Calculated properties

PBEsol gives BaLaTe₂ (R3̄m, rhombohedral) (+2% biaxial strain in the (0001) plane, other dimensions held) (remark: without LO-TO splitting) a maximum zone-center phonon frequency (no LO-TO splitting) of 130 cm⁻¹.